Formula & Space group & System & Theory & Result & experiment \\
\hline
In$_5$Al$_3$PSb$_7$ & Pmm2, No. 25 & - & DFT-HSE06 & computed smallest direct gap 0.605 eV & - \\
C$_2$H$_2$N$_6$O$_4$ & P2$_1$/c, No. 14 & at 4 GPa & HSE06+D3(BJ) & computed smallest direct gap 4.710 eV & - \\
MgCdZn$_2$S$_4$ & I$\bar{4}$2m, No. 121 & - & DFT (LDA) & computed smallest direct gap 1.788 eV & - \\
ramsdellite TiO2 & Pnma & +2.4% uniaxial strain along [001], other dimensions held & WC & computed smallest direct gap 2.637 eV & unstrained TiO2 (anatase, I41/amd): smallest direct gap = 3.5 eV \\
KMg4Bi3 & P4/mmm & - & DFT-PBEsol & computed smallest direct gap 0.351 eV & - \\
β-acetonitrile (C$_2$H$_3$N) & - & at 1 GPa & evGW0@r2SCAN & computed smallest direct gap 11.10 eV & - \\
C$_6$H$_9$NO$_4$S & P2$_1$/c, No. 14 & at 2 GPa & HSE06+D3 & computed smallest direct gap 4.862 eV & - \\
Si$_2$C$_3$ & C2/m, No. 12 & -1% axial strain in the [100] direction & B1WC & computed smallest direct gap 2.556 eV & - \\
La$_2$Sb$_4$O$_8$BrCl & I4/mmm, No. 139 & - & M06-SX & computed smallest direct gap 2.868 eV & - \\
Li$_8$SF$_6$ & R$\bar{3}$, No. 148 & - & DFT (LDA) & computed smallest direct gap 4.788 eV & - \\
C$_6$H$_6$N$_2$O$_4$S & Cc, No. 9 & shear strain of +2.25% between the [001] and [010] directions & revM06 & computed smallest direct gap 5.717 eV & - \\
Ga$_4$SnSb$_2$Te & Fmm2, No. 42 & (001) plane strained biaxially by +1.6% & DFT-HSE06 & computed smallest direct gap 0.170 eV; energy relative to the unstrained cell 4.840 meV/atom; mean in-plane stress, positive in tension 1.509 GPa & - \\